{"compound": "hexagonal HfNiP", "space_group": "P-6m2, #187", "method": "PBEsol+DMFT", "largest screened d-shell local moment in the paramagnetic phase [Bohr magnetons]": 0.034, "max. d-shell μ_inst [Bohr magnetons]": 0.984}